Calculated properties

- free-standing 4-cation-layer (0001) slab of hexagonal P-3m1 La2O3, F-substituted ending, 1 times 2 F in place of one O, per face per 53 Å² cell, 2×2, hkl relative to a 3.9 Å × 3.9 Å × 6.1 Å cell: r2SCAN on r2SCAN+rVV10 geometries (remark: not checked against measurements; it may have no barrier to the lower form; only metastable) γ_surf (mean of both faces, relative to the crystal and free HF and H2O at 0 K) 0.1 J m-2, energy relative to the bulk hexagonal (P-3m1) phase and free HF and H2O at 0 K 36.4 meV per cation, E_sub per substitution of 2 F for one O on the pristine slab, using HF and producing H2O (negative when energetically favoured) -2.348 eV, absolute vacuum-level difference between the two surfaces 0.07 eV
- freestanding (010)-oriented antipolar Pbca Hf0.5Zr0.5O2 thin film with a thickness of 6 cation layers, uncapped, strained +1.5% along both in-plane axes, Hf and Zr each occupying every other cation plane, face indexed on a 10.0 × 5.2 × 5.1 Å lattice: one-shot HSE06 on r2SCAN+rVV10 orbitals and geometries (remark: not checked against measurements; it may have no barrier to the lower form; only metastable) γ_surf (mean of both faces, relative to the equally strained crystal) 1.5 J m-2, energy above the unstrained bulk P21/c phase 481.7 meV per cation
- hexagonal Ti(11-27) slab (P63/mmc), vicinal to (0001), no surface reconstruction: r2SCAN+rVV10 on rescaled PBEsol geometries (remark: not checked against measurements) γ_surf 2.5 J m-2; vs measured: Ti (phase not stated): mean surface energy 1.69 J/m² (at melting point)
- unsupported 8-cation-layer HfO2 (-101) slab cleaved from the monoclinic P21/c phase, 3 HCl(ads) per side per cell, cell area 35 Å²: LDA on r2SCAN+rVV10 geometries (remark: not checked against measurements) γ_surf (mean of both faces, relative to the crystal and free HCl at 0 K) -0.4 J m-2, relative energy ΔE taking the bulk m-phase (P21/c) and isolated HCl at 0 K as zero -104.4 meV per cation
- Pca2_1 ZrO2 (110) slab in vacuum (8 cation layers), polarization along c, fluorine substituted for oxygen 2:1 on both surfaces, 3 O replaced per surface per 37 Å² cell: one-shot HSE06 on r2SCAN+rVV10 orbitals and geometries (remark: not checked against measurements; it may have no barrier to the lower form; only metastable) γ_surf (mean of both faces, relative to the crystal and free HF and H2O at 0 K) -1.0 J m-2, excess energy over the bulk monoclinic (P21/c) polymorph and free HF and H2O molecules at 0 K -222.8 meV per cation
- a free-standing (100) film of 6 cation layers cut from cubic (fluorite, Fm-3m) CeO2, with 1 × (O added as a peroxide) on each face per 29 Å² cell: r2SCAN+rVV10 (remark: not checked against measurements) γ_surf (mean of both faces, relative to the crystal and free O2 at 0 K) 1.7 J m-2, ΔE vs. bulk cubic (Fm-3m) fluorite plus isolated O2 at 0 K 515.7 meV per cation, ΔE_rxn for bare film + O2 → surface peroxide, per O added (negative if exothermic) -0.434 eV, absolute vacuum-level difference between the two surfaces 0.00 eV, ionization potential change ΔI compared with the bare slab (bulk valence band top to vacuum level, both faces averaged) 0.30 eV